Simulation summary

When electrons in the conduction band of BiAlCdTe [No. 160] is calculated with r2SCAN with spin–orbit coupling (remark: The undoped crystal's own electrons and holes change the coefficient by 10 μV/K or more up to 10¹⁸ per cm³ at 600 K and up to 10¹⁸ at 900 K, and the second set's often at heavier doping and lower temperature too. Those values hang on the gap, and on giving electrons and holes the same relaxation time. r2SCAN can close a real gap. HSE06 gives these bands a gap of 0.08 eV), the Seebeck coefficient at 600 K (doping 1e+18 per cm³) is -77 μV/K and the Seebeck coefficient at 600 K (doping 1e+19 per cm³) is -74 μV/K.